[transition-state theory on PBEsol with r²SCAN+rVV10's prefactor] single Ta adatom on the Pt(100) surface (remark: the same calculation in r2SCAN+rVV10 missed its lab check on barriers; the adatom is metastable, as it's lower once it enters or rearranges the surface; the prefactor is assumed, and may be tenfold off): kex per path, adatom ↔ surface atom (T = 25 °C) = 8.6e+07 s⁻¹, kex per path, adatom ↔ surface atom (T = 100 °C) = 6.9e+08 s⁻¹, kex per path, adatom ↔ surface atom (T = 250 °C) = 7.4e+09 s⁻¹, kex per path, adatom ↔ surface atom (T = 400 °C) = 2.7e+10 s⁻¹